{"compound": "ZrNb4Co", "space_group": "P4/mmm", "method": "SevenNet-l3i5 (machine-learned potential)", "bulk modulus B0 [GPa]": 142}
{"compound": "FeMgIn3", "space_group": "Pm-3m", "method": "PET-OMat-S (machine-learned potential)", "remark": "not the ground state", "bulk modulus B0 [GPa]": 44}
{"compound": "PdZn4", "space_group": "Immm", "system": "on the lattice of PdCu4", "method": "PET-OMAD-S (machine-learned potential)", "bulk modulus B0 [GPa]": 227}
{"compound": "LuCoGe3", "space_group": "I4mm", "method": "PBEsol", "bulk modulus B0 [GPa]": 112}
{"compound": "V5Ru3", "space_group": "P4/mmm", "method": "r2SCAN", "bulk modulus B0 [GPa]": 257}
{"compound": "Ag2SiS3", "space_group": "Cmc21", "method": "PET-MAD-S 1.6 (machine-learned potential)", "bulk modulus B0 [GPa]": 51}
{"compound": "D03 triiron silicide", "method": "optB86b-vdW", "bulk modulus B0 [GPa]": 220}
{"compound": "Ag2BiSbSe4", "space_group": "Cmme", "method": "PET-MAD-S 1.6 (machine-learned potential)", "bulk modulus B0 [GPa]": 60}
{"compound": "TlSbSe2", "space_group": "R-3m", "method": "PBEsol", "bulk modulus B0 [GPa]": 44}
{"compound": "Ba5Sb2OSe", "space_group": "P4/mmm", "method": "MACE-MPA-0 (machine-learned potential)", "bulk modulus B0 [GPa]": 32}
{"compound": "Ca2Pd4AgSb3", "space_group": "P-4m2", "method": "PBEsol", "bulk modulus B0 [GPa]": 89}
{"compound": "Ta2MnPd9", "space_group": "I4/mmm", "system": "I4/mmm order with 67% unlike pairs", "method": "PBEsol", "remark": "not the ground state", "bulk modulus B0 [GPa]": 218}
{"compound": "Mg2Y3Al", "space_group": "P-3m1", "system": "on the lattice of Mg2Y3In", "method": "PBEsol", "bulk modulus B0 [GPa]": 45}
{"compound": "HfTaNb2W4", "space_group": "C2/m", "method": "PET-OMat-S (machine-learned potential)", "bulk modulus B0 [GPa]": 213}
{"compound": "FeRh2Ga3", "space_group": "P4/mmm", "method": "PBEsol", "bulk modulus B0 [GPa]": 211}
{"compound": "CaSiCl6", "space_group": "Fm-3m", "method": "PET-MAD-S 1.6 (machine-learned potential)", "bulk modulus B0 [GPa]": 31}